First-principles data

Hf2PtAl3 (R-3m), (01-12) surface, ending in half a plane of Hf over PtAl by r2SCAN → workfunction 4.00 eV
CaIrZn2 (Cmcm), (100) slab, terminated by CaIrZn2 over CaIrZn2 by r2SCAN → workfunction 3.63 eV